Computed values

Task: estimate the BEEF-vdW result for Fe5GaSn2 [No. 65] (remark: doubtful: it includes the strain energy of another functional's geometry).
Answer: energy of mixing ΔE_mix (reference states: Fe5Ga3 and Fe5Sn3, both in space group Cmmm) 8.004 meV/atom